Calculated properties

Calculations on Ti2Gd6B5 (space group R-3m, rhombohedral) with PBE+U yield a largest local spin magnetic moment μ_spin of 7.000 μ_B.